Computed values

With DFT-HSE06, we obtain for AmCl<sub>3</sub> (P6<sub>3</sub>/m, #176) a max. atomic spin moment m<sub>s</sub> of 5.785 μ_B.

Calculations on a Se-for-S substitution (site 1 of 2) in Y<sub>4</sub>CS<sub>3</sub> (I4/mmm, #139) (1 of 12 replaced) with DFT-HSE06 yield a DOS near E<sub>F</sub> (about ±0.4 eV) of 0.259 states/eV per atom.

With optB86b-vdW, we obtain for a two-dimensional (2D) nanosheet of Pt<sub>2</sub>SnS<sub>2</sub>Se<sub>4</sub> (C2/m, #12) (layer count 2) an EA of 4.79 eV.

Calculations on the (100) surface of WPt3 (Pmmn) (4.5 Å film) with DFT-r2SCAN yield a DOS near E<sub>F</sub> (about ±0.2 eV) of 0.705 states/eV per atom.

With DFT-r2SCAN, we obtain for an In-for-Si substitution in Zr<sub>3</sub>SiN (Cmcm, #63) (1 of 6 replaced) a DOS near E<sub>F</sub> (about ±0.4 eV) of 0.470 states/eV per atom.

With DFT-PBEsol, we obtain for La<sub>3</sub>Ba (P4/mmm, #123) a softest optical mode frequency at q = 0 (negative if unstable) of 40.30 cm^-1.

With DFT-HSE06, we obtain for Ca2LaYGa4Ge4 (C2/m) a theoretical E<sub>gap</sub> of 0.00 eV.

Calculations on an O-for-N substitution in AuMg<sub>3</sub>N (Pm-3m, #221) (1 of 8 replaced) with DFT-HSE06 yield a DOS near E<sub>F</sub> (about ±0.4 eV) of 0.265 states/eV per atom.